Compound, Space group, System, Method, Remark, Result, experiment
cubic Ti6Sn2O (111) surface, "Fm-3m, #225", 9.5 Å slab, SevenNet-l3i5 (machine-learned potential), -, γ_surf 1.28 J m⁻², -
TlAsTe2, R3m, "(11-20) surface, 6.2 Å film", HSE03, -, calculated smallest direct gap 1.009 eV, -
monoclinic lanthanum vanadate, -, "Sn atom occupying a vanadium lattice site (Sn_{V}), on 1 of 4 sublattice sites", r2SCAN+D3(BJ)-ATM, -, substitution energy 6.73 eV, -
orthorhombic BaAg5Zn2 (010) surface, "Immm, #71", 3.8 Å slab, HSE06, -, vacuum work function 3.82 eV, -
tetragonal Mn2Al, "I4/mmm, #139", "Re atom occupying a Mn lattice site (Re_{Mn}), on 1 of 18 sublattice sites", PBEsol+DMFT, -, max. long-lived d moment (PM state) 0.409 Bohr magnetons; largest instantaneous d-shell magnetic moment 2.033 Bohr magnetons, -
rhombohedral In7Te10, "R32, #155", "Fe atom occupying an In lattice site (Fe_{In}) (site 1 of 3), on 1 of 14 sublattice sites", PBE0, doubtful, calculated largest gap near E_F 1.259 eV, -
Lu2Ni2In, -, "(100) film, about 7 Å thick, with lanthanum in place of the outermost lutetium", BEEF-vdW, -, mean density of states in a window of roughly ±0.2 eV centred on E_F 0.682 states/eV per atom, -
Zn3In, -, "(001) film, about 8 Å thick, with Al for the outermost In", HSE12s, -, vacuum work function 4.09 eV, -
orthorhombic Nb3VMo2Si4, "Amm2, #38", -, PBEsol, -, cell volume per atom 14.7 Å^3/atom, -
monoclinic Sc8ZnPt15, "C2, #5", -, r2SCAN+SOC, -, mean density of states in a window of roughly ±0.4 eV centred on E_F 0.259 states/eV per atom, -
Zr2WGe2, P4/mbm, "Hf substituting for Zr, 1 in 12", PBEsol, -, substitution energy 0.20 eV, -
WC-type ZrSe, -, -, BEEF-vdW, -, mean density of states in a window of roughly ±0.4 eV centred on E_F 0.204 states/eV per atom, -
tetragonal MnRh2In, "P4/mmm, #123", "neutral In-on-Rh antisite (In_{Rh}), -1% biaxial (001) strain, 32-atom supercell, elemental reference states", r2SCAN, -, formation enthalpy 1.39 eV, -
monoclinic Ti3VC3N, "Cm, #8", -, PBEsol+DMFT, -, calculated band gap 0.00 eV, -
MnCo2Ge, Fm-3m, "Ag substituting for Mn, 1 in 8", r2SCAN, "doubtful: the cells may be in different spin or electronic states, so their differences needn't come from the stated change", mean density of states in a window of roughly ±0.4 eV centred on E_F 0.381 states/eV per atom; spin polarization near E_F 29.04 %; net magnetic moment of the simulation cell (spin only) 40 Bohr magnetons; largest single-site spin moment (m_max) 3.350 Bohr magnetons, -
triclinic MgGaAlSe2Te2, "P1, #1", -, GW (G₀W₀@PBE), -, calculated largest gap near E_F 2.712 eV; calculated HOMO-LUMO gap 2.712 eV, -
KAuCdS2, P2/c, "(010) surface, 16.0 Å film", r2SCAN+rVV10, -, γ_surf 0.64 J m⁻², -
monoclinic ordered Ga0.6Al0.4P0.2As0.8 (010) surface, "Cm, #8", 6.0 Å slab, PBEsol, -, ionisation energy 5.24 eV, -
ErPd2Si2, I4/mmm, -, HISS, -, mean density of states in a window of roughly ±0.4 eV centred on E_F 0.363 states/eV per atom; spin polarization near E_F -2.82 %; largest single-site spin moment (m_max) 3.023 Bohr magnetons, ordered moment 8.8 μB (for Er)
tetragonal NiAl2O4 (nickel aluminum oxide), "I41/amd, #141", "Rh atom occupying an Al lattice site (Rh_{Al}), on 1 of 8 sublattice sites", N12, -, substitution energy 5.42 eV, -
cubic AgBC4N4 (silver tetracyanoborate), "P-43m, #215", "Mo atom occupying an Ag lattice site (Mo_{Ag}), on 1 of 4 sublattice sites", r2SCAN, -, net magnetic moment of the simulation cell (spin only) 1 Bohr magnetons; largest single-site spin moment (m_max) 0.243 Bohr magnetons, -
FeSi-type PtAl, -, "Si atom occupying a Pt lattice site (Si_{Pt}), 12.5% Si doping", r2SCAN, -, unit-cell parameter a 4.908 angstrom; mean distance between the dopant and its 7 nearest neighbours 2.744 angstrom; atomic volume change ΔΩ/Ω_0 1.779 %, -
monoclinic BaTiV2O8 (110) surface, "C2/m, #12", 14.1 Å slab, r2SCAN, doubtful: the cell isn't fully relaxed, γ_surf 1.51 J m⁻², -
rhombohedral TiCrC, "R3m, #160", -, HSE06, -, calculated band gap 0.00 eV, -